{"formula": "Ge on Nb's site in amorphous Ni60Nb40", "case": "mean over sites", "xc": "PBEsol on r2SCAN geometries", "remark": "not checked against measurements; a learned potential made the glass; only 1 site gave a value; sites were chosen for an easy hop of the host's atom", "vacancy exchange barrier with a neighboring Nb vacancy [eV]": 0.27}